Q: What does PBE+D3(BJ) give for BiZn2SbN4 in I-4m2?
A: The calculated energy gap is 0.00 eV.

Q: What does WC give for an isolated sheet of WNbTeS3?
A: The calculated energy gap is 0.00 eV.

Q: What does optB88-vdW give for an isolated sheet of In2SeS in R3m (2-layer slab)?
A: The calculated energy gap is 1.08 eV.

Task: estimate the HSE06@PBE result for a (10-10)-oriented Ca2BaF6 surface in P-3m1 (7.0 Å slab).
Answer: calculated energy gap 7.87 eV